DFT results

magnesium metagermanate (P4mm), P = 1.5 GPa
functional: DFT-LDA
electron effective mass: 0.25 electron masses

ordered HfGe0.5Si0.5O4 (I-4)
functional: mBJ
electron effective mass: 1.51 electron masses

PbAl2TiO6 (I-42m)
functional: DFT (PBEsol)
electron effective mass: 1.42 electron masses

NaZnCO3F (P-6m2), P = 4 GPa
functional: mBJ
electron effective mass: 0.56 electron masses

Ga2Al2SiO8 (C2/m)
functional: DFT (PBEsol)
electron effective mass: 0.34 electron masses

SrSc2HfO6 (R32)
functional: DFT (PBEsol)
electron effective mass: 0.50 electron masses

lanthanum tantalate (Cmc21), (001) plane strained biaxially by +1.5%
functional: DFT (PBE)
electron effective mass: 1.04 electron masses

lutetium niobate (Cmmm)
functional: r2SCAN meta-GGA
electron effective mass: 0.89 electron masses

ordered PbHf0.5Ti0.5O3 (P4mm), (001) plane strained biaxially by +2%
functional: DFT (PBE)
remark: doubtful
electron effective mass: 1.08 electron masses

HfSi3C4 (R3m)
functional: DFT (PBEsol)
electron effective mass: 0.70 electron masses

Ga2B3N4P (Imm2), on the lattice of Al2B3N4P
functional: r2SCAN meta-GGA
electron effective mass: 0.42 electron masses

SnGe3S2Se2 (Pm)
functional: GLLB-SC
electron effective mass: 0.25 electron masses